According to HSE06, a zinc monovacancy (V_{Zn}) in zinc monoxide (charge +1, spin 3/2, about C3v symmetry, nucleus: Zn with 4 O at 1.91 to 2.00 Å, 3.29 Å from the atom with the most spin, mean of 3 alike) (remark: the isotropic part lacks core polarization) has a zinc-67 hyperfine interaction along the principal axis of weakest coupling of -1.49 MHz, a principal component of A(⁶⁷Zn) with the second-largest absolute value of -1.68 MHz and a ⁶⁷Zn HFC tensor eigenvalue of greatest magnitude of -2.04 MHz.
According to HSE06, the nitrogen-zinc pair (N_{O}–Zn_{Ga}) in monoclinic indium gallium zinc oxide (P2/m) (Ga and Zn ordered in rows, charge +3, spin 1/2, on the O site with 1 Ga and 3 In at a mean 2.15 Å, about C1 symmetry, nucleus: Zn with 4 O at 1.94 to 2.19 Å, 3.01 Å from the atom with the most spin) (remark: the isotropic part lacks core polarization) has a zinc-67 hyperfine interaction along the principal axis of weakest coupling of 10.3 MHz, a principal component of A(⁶⁷Zn) with the second-largest absolute value of 11.0 MHz and a ⁶⁷Zn HFC tensor eigenvalue of greatest magnitude of 14.8 MHz.